First-principles data

Cu₂Tl₂GeSe₄ (Ibam)
functional: HSE06 hybrid DFT
theoretical minimum direct band gap: 1.13 eV
theoretical Eg (with SOC): 0.46 eV

Ni7PtSi8 (P-1)
functional: DFT (PBEsol)
volume per atom: 12.2 Å³/atom

cristobalite-type BAsO₄
functional: r2SCAN meta-GGA
ε_elec from r2SCAN: 2.90

CrDy₃O₆ (R3̄)
functional: r2SCAN meta-GGA
remark: 4f moments left out; the magnetic order is undecided
highest magnetic moment on any atom: 2.49 Bohr magnetons
volume magnetization μ0M: 0.00 T
ferromagnetic stabilization energy relative to the lowest competing magnetic order: 0.0 meV per magnetic atom